Simulation summary

According to r²SCAN, In substituting for Mg in BaMgGa (P4/nmm) (1 in 8) has a lattice constant a of 4.753 Å, a lattice constant c of 8.097 Å, a mean distance from the doped site to its 4 nearest neighbours of 2.887 Å and a change in volume per atom of -0.179 %.
At the HSE12 level, Sn substituting for Ga (site 3 of 3) in Y4ZnGa3 (Pmm2) (1 in 12) shows a density of states within about 0.4 eV of the Fermi level of 0.538 states/eV per atom.
At the HSE level, Nb2Ta2Ba5O15 (P3m1) (remark: doubtful: it includes the strain energy of another functional's geometry) shows an energy of mixing from Ba5Ta4O15 and Ba5Nb4O15 in the P-3m1 structure of 0.220 meV/atom.
At the PET-MAD-S 1.6 (machine-learned potential) level, HfNb2MoC4 (C2/m) shows an energy of formation of -0.62 eV per atom.
At the r²SCAN level, In_Al in AlZnLa (P4/nmm) (1 out of 8) shows a lattice constant a of 4.373 Å, a lattice constant c of 7.489 Å, a mean distance from the doped site to its 4 nearest neighbours of 2.775 Å and a change in volume per atom of 1.408 %.
At the MS1 level, an AlCo2Mo(110) slab (P4/mmm) (7.6-Å-thick slab) shows a work function of 4.62 eV.
At the HSE level, neutral Va_Cu in Cu3SrO4 (Pm-3n) (32-atom supercell) shows a density of states within about 0.4 eV of the Fermi level of 0.244 states/eV per atom.
According to MACE-MPA-0 (machine-learned potential), a MoW2Nb(110) slab (F-43m) (4.5-Å-thick slab) has a surface energy of 2.71 J/m².
According to SevenNet-0+D3(BJ) (machine-learned potential), Hg2Sb12Se7Te14 (R3) (long dopant–dopant distance) has an interaction energy of the pair (negative for attraction) of 0.036 eV.
At the r²SCAN level, Al_Ge (4-fold site) in PtCu4Ca2Ge3 (C222) (1 out of 9) shows a lattice constant a of 5.785 Å, a lattice constant b of 5.740 Å, a lattice constant c of 10.34 Å, a mean distance from the doped site to its 4 nearest neighbours of 2.581 Å and a change in volume per atom of 0.114 %.
According to r2SCAN+rVV10, Fe_Rh in RhLi3H4 (Cmcm) (1 out of 8) has a net spin moment of the cell of 1 μB and a largest spin moment on one atom of 1.393 μB.
At the r²SCAN level, Mo_Pd in NiPdGe (P4/nmm) (12.5% Mo-doped) shows a lattice constant a of 3.604 Å, a lattice constant c of 6.242 Å, a mean distance from the doped site to its 13 nearest neighbours of 2.844 Å and a change in volume per atom of 0.145 %.